scalar-relativistic PBE0 gives an isolated system of one neutral germanium atom and one neutral tungsten atom (lowest-lying state found, central collision (b = 0), energy in the centre-of-mass frame) (remark: not checked against measurements) a minimum interatomic separation R_min in a collision at 300 eV of 0.890 Å, a minimum interatomic separation R_min in a collision at 1000 eV of 0.664 Å and a minimum interatomic separation R_min in a collision at 3000 eV of 0.4895 Å.

r2SCAN-D4//ωB97X-D3(BJ) predicts that the gas-phase ion-pair formation e⁻ + Mo(NtBu)F2 → Mo(NtBu)F⁺ + F⁻ + e⁻ (remark: not checked against measurements) has a thermochemical threshold at 0 K of 9.52 eV.

LC-ωPBE-D3(BJ)/SMD//B3LYP-D4 predicts that the aqueous reaction H3PO4 + Al(OH)2(NHAl(OH)2(H2O))(H2O) → P(O)(OH)2(OAl(OH)2(H2O)) + Al(OH)2(NH2)(H2O) (pure water as a continuum only, non-dissociated solutes at 1 mol/L) (remark: checked against only a few measurements) has a reaction free energy at 25 °C of -70.5 kJ mol⁻¹.

r2SCAN+rVV10 predicts that the reaction Si-N + HF → Si-F + H-N of one molecule with one Si-N bond in a-SiCN:H with 21 at.% H (modeled as Si46N32C26H28) (at one 1.81 Å bond picked for a low transition state, with the attacked Si bonded to 2 N and 2 C, and the leaving N to 3 Si at angles of 95° and 130° to the bond, with the molecule beside it, before it reacts) (remark: the glass is a bond-switching model) has a Bader atomic charge Q of the attacked silicon centre of 2.90 e, a Bader charge q(N) of the leaving atom of -2.25 e, a Bader charge on the F atom of the molecule of -0.80 e and a partial charge (Bader) on the transferred H of 0.67 e.

r2SCAN on r2SCAN+rVV10 geometries gives a surface N atom (bonded to 2 Si, and to O of the adsorbate; 0.2 Å below the adsorbate-free surface's top heavy atom) beside reacted O3 (split into O (on Si) and O2 (on N and Si)) on adsorbate-free β-Si3N4(0001) (adsorbate coverage of 0.67 per nm²) (remark: the surface is metastable, as it has a lower form; other products may be lower; less sure, as electrons probably drifted into a level that the hole pulls down) a final-state partial charge on N from Bader analysis, including the charge of the core hole of -1.05 e.

optB88-vdW//r2SCAN+rVV10 gives the reaction [C6H5N]H* + Ru(EtCp)2 → [C6H5N]Ru(EtCp)* + EtCpH (Ru(EtCp)2 = bis(ethylcyclopentadienyl)ruthenium) at a full inhibitor layer of aniline (bound by aniline + OH* → C6H6N* + H2O; 2.3 per nm²), less one molecule per cell, on hydroxylated monoclinic ZrO2(-111), with 4.5 bridging OH per nm² (1.33 nm² cell) (remark: not checked against measurements) a ΔE_TS (vs. separated reactants) of 1.42 eV, a barrier height measured from the adsorbed state of 2.89 eV, a ΔE_rxn (separated reactants → adsorbed products) of 0.84 eV and an energy of the separated products relative to the separated reactants of 0.68 eV.

harmonic transition-state theory on RPBE//rev-vdW-DF2 predicts that the decomposition AlBrCl* → AlCl* + Br* over Al-terminated γ-TiAl(110) has a decadic logarithm of the forward rate coefficient in s⁻¹ at 200 °C of 9.7, a decadic logarithm of the forward rate coefficient in s⁻¹ at 300 °C of 10.2, a decadic logarithm of the forward rate coefficient in s⁻¹ at 400 °C of 10.6 and a 300 °C reverse rate constant per site at unit coverages, log10(k/s⁻¹) of 11.2.

DLPNO-CCSD(T)/CBS//B3LYP-D4 plus ωB97M-V/SMD solvation predicts that the breaking of the Ge-Si bond in a cluster model of SiGe, GeH2(OH)-SiH3, on reaction with HF in the aqueous phase (3 added explicit waters, c(etchant) = 1 mol/L, associative path instead of the lowest path located) (remark: this method missed its lab check; ωB97M-V's barriers for Ge and SiGe are far above those from measured etch rates) has a ΔG‡(25 °C, largest rise from reactants or any earlier minimum) of 175.0 kJ mol⁻¹.